First-principles data

Within r2SCAN+rVV10, the etch step *Pt + *OH + HF(g) → *Pt-F + H2O(g) (HF turning OH into H2O; once the site has reacted with 1 HF) on Pt(111), with a quarter layer of O in fcc hollows (2×2) (simulation cell with a 1.07 nm² cross-section parallel to the surface) (remark: its electronic state is in doubt) is found to have a Pt-F distance of the newly formed bond in the product of 1.95 Å.